DFT results

| crystal | system | theory | remark | avg. bond length (stretching bonds) [Å] |
|---|---|---|---|---|
| otherwise hydrogen-covered silicon (110) face | band of the symmetric C-H stretch of CH3 bonded to Si (one mode per cell) at the reacting site after the step SiH3CH3(g) → SiH2CH3* + H* (at two bonded surface atoms (bare Si and bare Si)), A$_{cell}$ = 1.3 nm² | GGA-PBEsol | the product may have lower forms | 1.103 |
| low-cristobalite SiO$_{2}$(101) (single-silanol coverage: 4.9 nm⁻²) | band of the C-C stretch of CH bonded to two C and Hf (mixed with the bend of CH bonded to two C and Hf; the highest in wavenumber of 3 such; 2 modes per cell) at the reacting site after the step O-H* + Hf(MeCp)2Me(OMe) → O-Hf(MeCp)2(OMe)* + CH4, A$_{cell}$ = 1.6 nm² | GGA-PBEsol | the product may have lower forms | 1.419 |